DFT results

crystal & system & functional & remark & vibrational frequency of Cl in the fixed host (lowest of three modes) [cm⁻¹] & vibrational frequency of Cl in the fixed host (middle of three modes) [cm⁻¹] & vibrational frequency of Cl in the fixed host (highest of three modes) [cm⁻¹] \\
\hline
one chlorine atom introduced into the amorphous Ru50Ta50 structure & in one cell, at the highest saddle of the easiest endless path, with nearby atoms Ru 2.32, Ta 2.39, Ru 2.49, Ru 2.50, Ta 2.60, Ta 2.61 Å away & r²SCAN & a learned potential made the glass; no mode is imaginary here, as the unstable one also moves the host & 116 & 184 & 369 \\